When PdRhSrO₆ [#149] is calculated with PBEsol, the formation energy is -1.14 eV atom⁻¹. When Al₂CoTeO₈ [#65] is calculated with HSE06, the formation energy is -1.90 eV atom⁻¹.